DFT results

| Crystal | Space group | Functional | ΔE_mix vs. Cmc21 Cu2SiSe3 and Cmc21 Cu2GeSe3 [meV atom⁻¹] |
|---|---|---|---|
| Cu4SiGeSe6 | Cm, No. 8 | GGA-PBEsol | 0.023 |